DFT results

| Crystal | Case | Theory | Remark | Result |
|---|---|---|---|---|
| a-InGaO (In:Ga = 1:5) | O atom (bonded to 1 In and 2 Ga at 1.84 to 2.20 Å), melt-quench model no. 5, without defects | r2SCAN | such values missed their lab check; a learned potential made the glass | ¹⁷O quadrupolar coupling constant C_Q 6.30 MHz; asymmetry parameter η of the electric field gradient tensor 0.47 |
| a-InGaO (In:Ga = 1:1) | O atom (bonded to 2 In and 1 Ga; 3.06 Å from the defect) at an O vacancy (charge +2; the missing O was bonded to 3 Ga; nearest metals Ga at 2.0 Å, Ga at 2.2 Å, Ga at 2.3 Å, Ga at 3.2 Å and In at 3.5 Å) | HSE06 on r2SCAN geometries | such values missed their lab check; a learned potential made the glass | ¹⁷O quadrupolar coupling constant C_Q 4.65 MHz |
| amorphous mixed oxide of indium, gallium and zinc in the atomic proportions 2:3:1 | O atom (bonded to 2 In, 1 Ga and 1 Zn; 3.82 Å from the defect) at interstitial H (charge -1; as a hydroxyl; nearest metals Ga at 2.3 Å, Ga at 2.4 Å, In at 2.7 Å, In at 2.8 Å and In at 3.0 Å) | LAK on r2SCAN geometries | such values missed their lab check; a learned potential made the glass; metals trap two of the electrons, and in HSE06 such forms are almost never as stable as charge +1; includes a lasting rearrangement of the glass | ¹⁷O quadrupolar coupling constant C_Q -3.64 MHz |
| amorphous mixed oxide of indium, gallium and zinc in the atomic proportions 1:2:1 | O atom (bonded to 1 In, 1 Ga and 1 Zn; 2.92 Å from the defect) at an O vacancy holding two H (charge +2; as one H on metal and a hydroxyl; the missing O was bonded to 2 Ga and 1 Zn; nearest metals Ga at 1.7 Å, Zn at 2.1 Å, Ga at 2.9 Å, Ga at 3.1 Å and Zn at 3.3 Å) | r2SCAN | such values missed their lab check; a learned potential made the glass; includes a lasting rearrangement of the glass | ¹⁷O quadrupolar coupling constant C_Q 5.36 MHz; asymmetry parameter η of the electric field gradient tensor 0.42 |
| a-GaZnO (Ga:Zn = 1:1) | O atom (bonded to 2 Ga and 1 Zn; 2.53 Å from the defect) at an O vacancy holding one H (charge -1; as H on metal; the missing O was bonded to 1 Ga and 3 Zn; nearest metals Zn at 1.7 Å, Ga at 1.7 Å, Zn at 1.8 Å, Zn at 2.1 Å and Zn at 3.7 Å) | LAK on r2SCAN geometries | such values missed their lab check; a learned potential made the glass; it may ionize in a larger cell; metals trap two of the electrons | ¹⁷O quadrupolar coupling constant C_Q 4.48 MHz |
| amorphous mixed oxide of indium, gallium and zinc in the atomic proportions 5:1:6 | O atom (bonded to 1 In, 1 Ga and 2 Zn; 3.16 Å from the defect) at an O vacancy holding one H (charge -1; as H on metal; the missing O was bonded to 1 In, 1 Ga and 2 Zn; nearest metals Ga at 1.5 Å, Zn at 1.9 Å, In at 2.0 Å, Zn at 2.7 Å and Zn at 2.8 Å) | HSE06 on r2SCAN geometries | such values missed their lab check; a learned potential made the glass; it may ionize in a larger cell; metals trap two of the electrons, and in HSE06 such forms are almost never as stable as charge +1 | ¹⁷O quadrupolar coupling constant C_Q -3.38 MHz |
| amorphous InGaZnO₄ generated with a cooling rate of 3 K/ps | O atom (bonded to 1 In, 1 Ga and 2 Zn; 3.80 Å from the defect) at an O vacancy (charge +2; the missing O was bonded to 3 Ga; nearest metals Ga at 1.6 Å, Ga at 2.1 Å, Ga at 2.7 Å, Ga at 2.7 Å and In at 3.2 Å) | LAK on r2SCAN geometries | such values missed their lab check; a learned potential made the glass; includes a lasting rearrangement of the glass | ¹⁷O quadrupolar coupling constant C_Q -2.97 MHz |
| a-InGaO (In:Ga = 3:1) | O atom (bonded to 2 In and 2 Ga at 1.87 to 2.35 Å), melt-quench model no. 6, without defects | HSE06 on r2SCAN geometries | such values missed their lab check; a learned potential made the glass | ¹⁷O quadrupolar coupling constant C_Q 3.34 MHz |
| amorphous mixed oxide of indium, gallium and zinc in the atomic proportions 2:1:3 | O atom (bonded to 2 In and 2 Zn; 2.35 Å from the defect) at interstitial H (charge -1; as H on metal; nearest metals Zn at 1.9 Å, In at 1.9 Å, Zn at 2.1 Å, Zn at 2.2 Å and In at 3.4 Å) | LAK on r2SCAN geometries | such values missed their lab check; a learned potential made the glass; usually not the lowest form at this charge; includes a lasting rearrangement of the glass | ¹⁷O quadrupolar coupling constant C_Q -4.05 MHz |
| a-InGaO (In:Ga = 1:2) | O atom (neighbours Ga at 2.09 Å (which has 5 O), In at 2.15 Å (5 O), In at 2.18 Å (6 O), In at 2.23 Å (6 O); 2.95 Å from the defect) at interstitial H (charge -1; as H on metal; nearest metals In at 1.9 Å, In at 2.0 Å, Ga at 3.2 Å, Ga at 3.2 Å and In at 3.5 Å) | r2SCAN | such values missed their lab check; a learned potential made the glass; usually not the lowest form at this charge; includes a lasting rearrangement of the glass | ¹⁷O quadrupolar coupling constant C_Q 2.52 MHz; asymmetry parameter η of the electric field gradient tensor 0.82 |
| amorphous mixed oxide of indium, gallium and zinc in the atomic proportions 3:2:1 | O atom (bonded to 2 In and 1 Ga; 2.87 Å from the defect) at an O vacancy holding two H (charge +2; as one H on metal and a hydroxyl; the missing O was bonded to 2 In, 1 Ga and 1 Zn; nearest metals Zn at 1.8 Å, Ga at 1.9 Å, In at 2.8 Å, In at 2.8 Å and In at 3.2 Å) | r2SCAN | such values missed their lab check; a learned potential made the glass | ¹⁷O quadrupolar coupling constant C_Q 3.38 MHz; asymmetry parameter η of the electric field gradient tensor 0.62 |
| a-GaZnO (Ga:Zn = 5:1) | O atom (bonded to 3 Ga at 1.82 to 2.00 Å), melt-quench model no. 3, without defects | r2SCAN | such values missed their lab check; a learned potential made the glass | ¹⁷O quadrupolar coupling constant C_Q 3.57 MHz; asymmetry parameter η of the electric field gradient tensor 0.36 |
| amorphous In-Ga-Zn oxide (In:Ga:Zn = 1:3:6) | O atom (bonded to 1 In, 1 Ga and 1 Zn; 3.16 Å from the defect) at an O vacancy (charge 0; the missing O was bonded to 1 Ga and 3 Zn; nearest metals Ga at 1.6 Å, Zn at 1.7 Å, Zn at 1.8 Å, Zn at 2.7 Å and Zn at 3.0 Å) | HSE06 on r2SCAN geometries | such values missed their lab check; a learned potential made the glass | ¹⁷O quadrupolar coupling constant C_Q 5.44 MHz |
| a-InZnO (In:Zn = 1:5) | O atom (bonded to 2 In and 2 Zn; 3.10 Å from the defect) at interstitial H (charge -1; as a hydroxyl; nearest metals Zn at 2.5 Å, Zn at 2.6 Å, Zn at 2.6 Å, Zn at 2.7 Å and In at 2.7 Å) | LAK on r2SCAN geometries | such values missed their lab check; a learned potential made the glass; it may ionize in a larger cell; metals trap two of the electrons, and in HSE06 such forms are almost never as stable as charge +1; includes a lasting rearrangement of the glass | ¹⁷O quadrupolar coupling constant C_Q 2.62 MHz |
| a-GaZnO (Ga:Zn = 2:1) | O atom (bonded to 2 Ga and 1 Zn; 2.95 Å from the defect) at interstitial H (charge -1; as H on metal; nearest metals Ga at 1.6 Å, Zn at 1.8 Å, Zn at 3.0 Å, Ga at 3.4 Å and Ga at 3.4 Å) | LAK on r2SCAN geometries | such values missed their lab check; a learned potential made the glass; usually not the lowest form at this charge | ¹⁷O quadrupolar coupling constant C_Q 5.37 MHz |
| a-GaZnO (Ga:Zn = 1:2) | O atom (bonded to 1 Ga and 3 Zn; 3.42 Å from the defect) at an O vacancy (charge 0; the missing O was bonded to 1 Ga and 2 Zn; nearest metals Ga at 1.5 Å, Zn at 1.5 Å, Zn at 2.1 Å, Ga at 3.2 Å and Zn at 3.4 Å) | HSE06 on r2SCAN geometries | such values missed their lab check; a learned potential made the glass | ¹⁷O quadrupolar coupling constant C_Q 1.44 MHz |
| amorphous mixed oxide of indium, gallium and zinc in the atomic proportions 2:1:2 | O atom (bonded to 3 In and 1 Zn; 2.77 Å from the defect) at interstitial H (charge -1; as H on metal; nearest metals Zn at 1.7 Å, Ga at 2.0 Å, Zn at 2.0 Å, Ga at 3.1 Å and Zn at 3.2 Å) | r2SCAN | such values missed their lab check; a learned potential made the glass; usually not the lowest form at this charge | ¹⁷O quadrupolar coupling constant C_Q -2.47 MHz; asymmetry parameter η of the electric field gradient tensor 0.75 |
| amorphous Ga₂O₃ (a-Ga₂O₃) | O atom (bonded to 2 Ga; to 3 Ga without the defect; 3.00 Å from the defect) at an O vacancy holding two H (charge +2; as one H on metal and a hydroxyl; the missing O was bonded to 3 Ga; nearest metals Ga at 1.8 Å, Ga at 1.9 Å, Ga at 2.3 Å, Ga at 3.0 Å and Ga at 3.7 Å) | LAK on r2SCAN geometries | such values missed their lab check; a learned potential made the glass | ¹⁷O quadrupolar coupling constant C_Q 4.27 MHz |
| amorphous mixed oxide of indium, gallium and zinc in the atomic proportions 4:1:1 | O atom (bonded to 1 In, 1 Ga and 1 Zn; 3.75 Å from the defect) at an O vacancy (charge +2; the missing O was bonded to 2 In, 1 Ga and 1 Zn; nearest metals Zn at 2.2 Å, Ga at 2.3 Å, In at 2.5 Å, In at 2.5 Å and Ga at 3.2 Å) | r2SCAN | such values missed their lab check; a learned potential made the glass; includes a lasting rearrangement of the glass | ¹⁷O quadrupolar coupling constant C_Q 5.11 MHz; asymmetry parameter η of the electric field gradient tensor 0.47 |
| a-GaZnO (Ga:Zn = 1:5) | O atom (bonded to 4 Zn at 1.94 to 2.06 Å), melt-quench model no. 6, without defects | HSE06 on r2SCAN geometries | such values missed their lab check; a learned potential made the glass | ¹⁷O quadrupolar coupling constant C_Q 2.59 MHz |
| amorphous In-Ga oxide (In:Ga = 2:1) | O atom (bonded to 2 In and 2 Ga at 1.90 to 2.29 Å), defect-free, quenched sample 5 | HSE06 on r2SCAN geometries | such values missed their lab check; a learned potential made the glass | ¹⁷O quadrupolar coupling constant C_Q 2.47 MHz |
| a-InZnO (In:Zn = 2:1) | O atom (bonded to 3 In and 1 Zn at 1.98 to 2.27 Å), melt-quench model no. 6, without defects | r2SCAN | such values missed their lab check; a learned potential made the glass | ¹⁷O quadrupolar coupling constant C_Q -3.03 MHz; asymmetry parameter η of the electric field gradient tensor 0.06 |
| amorphous In-Ga-Zn oxide (In:Ga:Zn = 1:4:1) | O atom (bonded to 1 In and 2 Ga; 2.70 Å from the defect) at an O vacancy (charge 0; the missing O was bonded to 1 In, 1 Ga and 1 Zn; nearest metals In at 2.3 Å, Zn at 2.3 Å, Ga at 2.6 Å, Ga at 2.6 Å and Zn at 3.2 Å) | HSE06 on r2SCAN geometries | such values missed their lab check; a learned potential made the glass; it may ionize in a larger cell; includes a lasting rearrangement of the glass | ¹⁷O quadrupolar coupling constant C_Q 5.00 MHz |
| a-InZnO (In:Zn = 5:1) | O atom (bonded to 4 In; 3.15 Å from the defect) (the higher in coupling of 2 such) at an O vacancy (charge 0; the missing O was bonded to 3 In and 1 Zn; nearest metals In at 2.1 Å, Zn at 2.1 Å, In at 2.1 Å, In at 2.4 Å and In at 3.8 Å) | r2SCAN | such values missed their lab check; a learned potential made the glass; it may ionize in a larger cell | ¹⁷O quadrupolar coupling constant C_Q 1.67 MHz; asymmetry parameter η of the electric field gradient tensor 0.37 |